First-principles data

formula  space group  theory  remark  structural energy difference relative to the P4mm form [meV/atom]
cubic SrTiO3  Pm-3m  r2SCAN  doubtful: it includes the strain energy of another functional's geometry  -0.140